compound; space group; theory; average volume per atom [Å^3/atom]
Sr3LaAl8; P3m1; r²SCAN; 23
Ir5Zn2GeB2; P4/mbm; r²SCAN; 13
BaSr3Au3; Cmcm; r²SCAN; 37
LaY4Cu5; P4/mmm; r²SCAN; 21